| compound | theory | net Bader charge on the adsorbate [e] | work function change on adsorption (one adsorbate per 1.01 nm²) [eV] | highest harmonic wavenumber of the adsorbate [cm-1] |
|---|---|---|---|---|
| CH₃CH₂CH on the Si-terminated (110) surface of Mo₅Si₃ | rev-vdW-DF2 | -1.17 | -0.43 | 3007 |